Calculated properties

trigonal Sr<sub>2</sub>Bi<sub>2</sub>Se<sub>5</sub> in P-3m1, No. 164 was studied in r²SCAN and r²SCAN+rVV10, where its ε(0) equals 30.7.
monoclinic ordered In0.5Ga0.5AlO3 in #15 was studied in DFT-r2SCAN, where its ε(0) equals 10.2.
Within DFT-r2SCAN, hexagonal Ba<sub>3</sub>(BO<sub>3</sub>)P in P6<sub>3</sub>/mmc, No. 194 is found to have an ε(0) of 14.8.
Within r²SCAN+U and HSE06, trigonal SrFeRuO<sub>6</sub> in P312, No. 149 is found to have an ε(0) of 18.3.
Within DFT-r2SCAN, tetragonal ZnBeGe<sub>2</sub>N<sub>4</sub> in I-4, No. 82 is found to have an ε(0) of 9.7.
tetragonal ErAgTe<sub>2</sub> in P-42<sub>1</sub>m, No. 113 was studied in r²SCAN and r²SCAN+rVV10, where its ε(0) equals 17.6.
Within DFT-r2SCAN, orthorhombic CaNbO<sub>2</sub>N in Pmc2<sub>1</sub>, No. 26 is found to have an ε(0) of 49.3.
orthorhombic BaMnO<sub>2</sub>Se in Cmcm, No. 63 was studied in r²SCAN and HSE06, where its ε(0) equals 10.4.
Within DFT-r2SCAN, orthorhombic Zn<sub>2</sub>NI in Pnma, No. 62 is found to have an ε(0) of 21.5.
tetragonal MgV<sub>2</sub>O<sub>4</sub> in I4<sub>1</sub>/a, No. 88 was studied in PBEsol+U, where its ε(0) equals 12.2.
BiB3O6 in Pca21 was studied in DFT-r2SCAN, where its ε(0) equals 20.0. Experiment gives BiB3O6 (α, C2) a static permittivity of 13.8 (single crystal, 298 K, component eps33, constant stress).
RbLaO2 in R-3m was studied in DFT-r2SCAN, where its ε(0) equals 18.7.
monoclinic Lu<sub>2</sub>Ti<sub>4</sub>O<sub>11</sub> in C2/c, No. 15 was studied in DFT-r2SCAN, where its ε(0) equals 34.2.
Within DFT-r2SCAN, hexagonal CaGa<sub>2</sub>As<sub>2</sub> in P6<sub>3</sub>/mmc, No. 194 is found to have an ε(0) of 17.9.
Within r²SCAN+rVV10 and HSE06, C4H8Cl2NpO3 in C2/c is found to have an ε(0) of 5.3.
orthorhombic La<sub>2</sub>TiO<sub>5</sub> was studied in DFT-r2SCAN, where its ε(0) equals 34.4.